Simulation summary

## cubic SnSiO₄ [F4̄3m, #216], P = 5 GPa
rigid-ion Morse (force field) results
lowest optical phonon frequency at Γ (imaginary shown as negative): -107.7 cm-1